Computed values

Within ωB97M-V//ωB97X-D3(BJ), the gas-phase dissociative ionization e⁻ + InMe(NMe2)2 → InMe(NMe2) + NMe2⁺ (rearranged) + 2 e⁻ (remark: not checked against measurements) is found to have a thermodynamic threshold (T = 0 K) of 8.25 eV.

Within CCSD(T)//ωB97X-D3(BJ), the gas-phase dissociative ionization e⁻ + AlCl3(NMe3) → AlCl2(NMe3)⁺ + Cl + 2 e⁻ (remark: not checked against measurements) is found to have a thermodynamic threshold (T = 0 K) of 11.20 eV.

Within r2SCAN-D4//ωB97X-D3(BJ), the gas-phase ion-pair formation e⁻ + Ti(NHMe)(NMe2)3 → Ti(NMe2)3⁺ + NHMe⁻ + e⁻ (remark: not checked against measurements) is found to have a thermodynamic threshold (T = 0 K) of 8.68 eV.

Within CCSD(T)//ωB97X-D3(BJ), the gas-phase ion-pair formation e⁻ + GaMe2Ph → GaMePh⁺ + CH3⁻ + e⁻ (remark: not checked against measurements) is found to have a thermodynamic threshold (T = 0 K) of 9.14 eV.

Within ωB97M-V//ωB97X-D3(BJ), the gas-phase dissociative electron attachment e⁻ + ZrCl3(NiPr2) → ZrCl2(NiPr2) + Cl⁻ (remark: not checked against measurements) is found to have a thermodynamic threshold (T = 0 K) of 1.52 eV.

Within CCSD(T)//ωB97X-D3(BJ), the gas-phase dissociative electron attachment e⁻ + Hnacnac → CH3NHC(CH2)CHC(CH3)NCH3⁻ + H (parent molecule: N,N'-dimethyl-2,4-pentanediimine (enamine)) (remark: not checked against measurements) is found to have a thermodynamic threshold (T = 0 K) of 2.43 eV.

electron-impact dissociative ionization of gaseous Mn(OH)(acac) to neutral Mn(OH) and a rearranged acac⁺ cation, with 2 electrons leaving (acac: acetylacetonato) was studied in ωB97M-V//ωB97X-D3(BJ) (remark: not checked against measurements), where its thermodynamic threshold (T = 0 K) equals 12.78 eV.

Within PBE0-D3(BJ)//ωB97X-D3(BJ), the gas-phase dissociative ionization e⁻ + RuH(hfac)(CO)2 → RuH(CO)2 + hfac⁺ (rearranged) + 2 e⁻ (hfac: hexafluoroacetylacetonato) (remark: not checked against measurements) is found to have a thermodynamic threshold (T = 0 K) of 14.77 eV.

Within PBE0-D3(BJ)//ωB97X-D3(BJ), the gas-phase dissociative ionization e⁻ + SbH2(NEt2) → SbH2 + NEt2⁺ (rearranged) + 2 e⁻ (remark: not checked against measurements) is found to have a thermodynamic threshold (T = 0 K) of 7.05 eV.

the gas-phase dissociative electron attachment e⁻ + Ti(OMe)4(NHMe2) → Ti(OMe)4⁻ + HNMe2 was studied in PBE0-D3(BJ)//ωB97X-D3(BJ) (remark: not checked against measurements), where its thermodynamic threshold (T = 0 K) equals 0.23 eV.

the gas-phase dissociative electron attachment e⁻ + Cu(nacnac)(N2) → Cu(N2)⁻ + nacnac (nacnac: N,N'-dimethyl-2,4-pentanediiminato) was studied in r2SCAN-D4//ωB97X-D3(BJ) (remark: not checked against measurements), where its thermodynamic threshold (T = 0 K) equals 3.34 eV.

Within PBE0-D3(BJ)//ωB97X-D3(BJ), the gas-phase dissociative electron attachment e⁻ + V(SiMe3)Cl3 → V(SiMe3)Cl2 + Cl⁻ (remark: not checked against measurements) is found to have a thermodynamic threshold (T = 0 K) of 0.09 eV.

the gas-phase dissociative ionization e⁻ + V(NtBu)Cl3 → V(NtBu)Cl2 + Cl⁺ + 2 e⁻ was studied in B2GP-PLYP-D3(BJ)//ωB97X-D3(BJ) (remark: not checked against measurements; the double hybrid and the other functionals disagree; spin-contaminated), where its thermodynamic threshold (T = 0 K) equals 17.71 eV.

the gas-phase dissociative ionization e⁻ + MnCp(CO)2(PH3) → MnCp(CO)2 + PH3⁺ + 2 e⁻ was studied in B2GP-PLYP-D3(BJ)//ωB97X-D3(BJ) (remark: not checked against measurements; the double hybrid and the other functionals disagree; a ground state's spin is unsure; spin-contaminated), where its thermodynamic threshold (T = 0 K) equals 12.48 eV.

the gas-phase ion-pair formation e⁻ + GeF(hmds) → GeF⁻ + hmds⁺ (rearranged) + e⁻ (hmds: bis(trimethylsilyl)amido) was studied in B2GP-PLYP-D3(BJ)//ωB97X-D3(BJ) (remark: not checked against measurements), where its thermodynamic threshold (T = 0 K) equals 8.82 eV.

the gas-phase dissociative electron attachment e⁻ + TiCl3(OEt) → TiCl2(OEt) + Cl⁻ was studied in CCSD(T)//ωB97X-D3(BJ) (remark: not checked against measurements; some of this molecule's thresholds have a large triples correction), where its thermodynamic threshold (T = 0 K) equals 0.60 eV.

Within CCSD(T)//ωB97X-D3(BJ), the gas-phase dissociative ionization e⁻ + SnCl3(SMe) → SnCl3⁺ + SMe + 2 e⁻ (remark: not checked against measurements) is found to have a thermodynamic threshold (T = 0 K) of 11.46 eV.

the gas-phase dissociative ionization e⁻ + Te(NEt2)(OH) → Te(OH) + NEt2⁺ (rearranged) + 2 e⁻ was studied in ωB97M-V//ωB97X-D3(BJ) (remark: not checked against measurements), where its thermodynamic threshold (T = 0 K) equals 7.02 eV.

Within PBE0-D3(BJ)//ωB97X-D3(BJ), the gas-phase dissociative electron attachment e⁻ + AlMe2(hmds) → AlMe(hmds)⁻ + CH3 (hmds: bis(trimethylsilyl)amido) (remark: not checked against measurements) is found to have a thermodynamic threshold (T = 0 K) of 2.43 eV.

the gas-phase dissociative ionization e⁻ + AuCl(PMe3) → AuCl⁺ + PMe3 + 2 e⁻ was studied in CCSD(T)//ωB97X-D3(BJ) (remark: not checked against measurements), where its thermodynamic threshold (T = 0 K) equals 13.52 eV.

the gas-phase dissociative electron attachment e⁻ + Sc(OH)(OEt)2 → Sc(OEt)2 + OH⁻ was studied in PBE0-D3(BJ)//ωB97X-D3(BJ) (remark: not checked against measurements), where its thermodynamic threshold (T = 0 K) equals 3.63 eV.

Within ωB97M-V//ωB97X-D3(BJ), the gas-phase dissociative ionization e⁻ + MnCp(CO)2(CNMe) → MnCp(CO)2 + CNMe⁺ + 2 e⁻ (CNMe: methyl isocyanide) (remark: the double hybrid and the other functionals disagree; a ground state's spin is unsure) is found to have a thermodynamic threshold (T = 0 K) of 13.24 eV.

the gas-phase ion-pair formation e⁻ + AlF$_{3}$(thf) → AlF$_{3}$⁻ + THF⁺ + e⁻ (thf: tetrahydrofuran) was studied in CCSD(T)//ωB97X-D3(BJ) (remark: not checked against measurements), where its thermodynamic threshold (T = 0 K) equals 10.16 eV.

the gas-phase dissociative electron attachment e⁻ + YCp2H → YCp2⁻ + H was studied in B2GP-PLYP-D3(BJ)//ωB97X-D3(BJ) (remark: not checked against measurements), where its thermodynamic threshold (T = 0 K) equals 2.81 eV.